Simulation summary

| Crystal | Space group | System | Method | Theoretical electronic band gap [eV] |
|---|---|---|---|---|
| In2Al2GaP4As | Imm2 | - | HSEsol | 2.0 |
| rhombohedral BeMn3Ta2 | R-3m, no. 166 | - | r2SCAN+rVV10 | 0.0 |
| ScInAl2N4 | P-4m2 | at 5 GPa | HSE06 | 3.3 |
| AgInGa4Te3SSe4 | Cm | - | B3LYP | 1.6 |